Computed values

| formula | case | method | shortest distance from the molecule's Hf to the surface's W [Å] | z-position of the precursor Hf relative to the top heavy atom of the undisturbed layer [Å] | net charge of the adsorbed molecule by Bader charge analysis [e] |
|---|---|---|---|---|---|
| W(110) (clean surface) | HfCl4 adsorbed on a full inhibitor layer of phenol (bound by phenol → C6H5O* + ½ H2; 2.7 per nm²), less one molecule per cell,, 1.48 nm² supercell | r²SCAN+rVV10 | 2.89 | 0.2 | -0.64 |